DFT results

According to DFT-r2SCAN, SiSn (space group P3̄m1, No. 164) has a density of states N(E) averaged over approximately EF ± 0.2 eV of 0.260 states/eV per atom.